crystal  symmetry  system  method  remark  result
GeOSe2Sr  P2_12_12_1  -  r2SCAN meta-GGA  -  energy of formation -1.6 eV per atom
2H-gallium antimonide  -  C_Sb  r2SCAN+rVV10 with HSE06 band edges  -  transition level above valence band (0/-1) 0.02 eV; transition level below conduction band (0/-1) 0.72 eV
4H-silicon carbide  -  nearest-neighbor Ti_Si–Cl_C pair  HSE06 hybrid DFT  -  binding energy (positive if they attract) (Cl_C(+3) + Ti_Si(0) → Cl_C–Ti_Si(+3)) 1.16 eV; binding energy (positive if they attract) (Cl_C(+2) + Ti_Si(0) → Cl_C–Ti_Si(+2)) 1.39 eV; binding energy (positive if they attract) (Cl_C(+1) + Ti_Si(0) → Cl_C–Ti_Si(+1)) 1.36 eV; binding energy (positive if they attract) (Cl_C(0) + Ti_Si(0) → Cl_C–Ti_Si(0)) 1.21 eV; binding energy (positive if they attract) (Cl_C(-1) + Ti_Si(0) → Cl_C–Ti_Si(-1)) 1.05 eV
6H-zinc(II) sulfide  -  Cl_S, site 2a at 0 0 0.13  r2SCAN with HSE06 band edges  further charges may be stable  transition level above valence band (+1/-1) 3.29 eV; transition level below conduction band (+1/-1) 0.10 eV
Al5C3N  P6_3mc  (11-20) surface plane, top layer Al5C3N, then Al5C3N, from the bulk band edges  r2SCAN meta-GGA  -  ionization potential 4.4 eV
Ag2O4SiZn  I-4  (110) surface plane, top layer half a layer of AgZn, then O  r2SCAN meta-GGA  -  calculated gap at face 0.89 eV
W5Si3-type Cr5Si3  -  dilute solid solution of phosphorus  r2SCAN meta-GGA  it replaces Si; with a chemical potential of -0.35 eV for the replaced atom  heat of solution from its element -0.80 eV
CdZnS2  Pmc21  V on Zn's site  r2SCAN with HSE06 band edges  -  zero phonon line (hole capture at charge 0) 1.91 eV; relaxation energy (hole capture at charge 0) 0.48 eV; mean phonon energy (hole capture at charge 0) 33 meV; lower bound on the Huang Rhys factor (hole capture at charge 0) 14.5; classical barrier to nonradiative capture (hole capture at charge 0) 1.06 eV; emission peak if radiative (hole capture at charge 0) 1.43 eV